Formula	Case	Method	Remark	log10 reaction rate (s⁻¹ per free site, from gas, 1 Torr, 25 °C)	log10 reaction rate (s⁻¹ per free site, from gas, 1 Torr, 250 °C)	log10 reaction rate (s⁻¹ per free site, from gas, 1 Torr, 600 °C)	log10 of the forward rate constant (s⁻¹) at 25 °C, starting from the adsorbed reactant	log10 of the forward rate constant (s⁻¹) at 250 °C, starting from the adsorbed reactant
bare α-quartz SiO2(0001), closed by siloxane bridges	etch step (*O)2SiF2 + HF(g) → (*O)SiF3 + *OH (HF breaking the Si-O back bond; once the site has reacted with 2 HF), 1.44 nm² cell	transition-state theory on HSE06-D3(BJ)//r2SCAN+rVV10 with a ωB97M-V cluster correction	r2SCAN+rVV10 missed its lab check on barriers	-9.2	-4.6	-2.0	-3.2	2.7